Calculations on inward diffusion of P at the Si-terminated tetragonal WSi2(112) surface (1.2 P atoms/nm², from its most stable site up to 2.15 Å deep to that 2.15 to 4.3 Å deep) with r²SCAN+rVV10 on rescaled rev-vdW-DF2 geometries (remark: not checked against measurements; a host atom moved far off its site; metastable, as a structure with a displaced host atom lies over 1 eV lower; the saddle leads to a state with a displaced host atom; not the effective barrier, as the route passes a lower minimum that would trap the atom) yield an energy of the saddle point relative to the starting site, without zero-point energy of 2.08 eV.
Calculations on outward diffusion of Cl at the Si-terminated C54-TiSi2(111) surface (axes a < b < c, 1.5 Cl atoms/nm², from its most stable site 2.15 to 4.3 Å deep to that on the surface) with RPBE on rescaled rev-vdW-DF2 geometries (remark: not checked against measurements; the clean surface is partly reconstructed; metastable, as a structure with a displaced host atom lies over 1 eV lower; the saddle leads to a state with a displaced host atom; not the effective barrier, as the route passes a lower minimum that would trap the atom) yield an energy of the saddle point relative to the starting site, without zero-point energy of 0.07 eV.
Calculations on inward H diffusion at Ru(0001) (the most weakly bound atom of an adsorbed layer of 10.5 H atoms/nm² (6 per cell), with the others left on the surface, from its most stable site up to 2.15 Å deep to that 2.15 to 4.3 Å deep) with RPBE on rescaled rev-vdW-DF2 geometries (remark: not checked against measurements; not the effective barrier, as the route passes a lower minimum that would trap the atom) yield an energy of the saddle point relative to the starting site, without zero-point energy of 0.67 eV.
Calculations on inward hopping of H atoms at the stepped (211) facet of Ir (the most weakly bound atom of an adsorbed layer of 15.1 H atoms/nm² (11 per cell), with the others left on the surface, from its most stable site up to 2.15 Å deep to that 2.15 to 4.3 Å deep) with rev-vdW-DF2 (remark: not checked against measurements; not the effective barrier, as the route passes a lower minimum that would trap the atom) yield an energy of the saddle point relative to the starting site, without zero-point energy of 0.37 eV.
With rev-vdW-DF2, we obtain for carbon diffusion from below toward the W(100) surface (1.2 C atoms/nm², from its most stable site 2.15 to 4.3 Å deep to that up to 2.15 Å deep) (remark: not checked against measurements; not the effective barrier, as the route passes a lower minimum that would trap the atom) an energy of the saddle point relative to the starting site, without zero-point energy of 1.74 eV.